HSE06 predicts that AlCu6Ti5 (space group Immm, No. 71) (biaxially strained by -0.8% in the (010) plane) has a net spin moment of 0.43 Bohr magnetons per atom. PBEsol gives PdAg2O2 (space group Immm, No. 71) (biaxially strained by +1% in the (010) plane) (remark: without LO-TO splitting) a highest Γ-point phonon frequency of 468 cm^-1.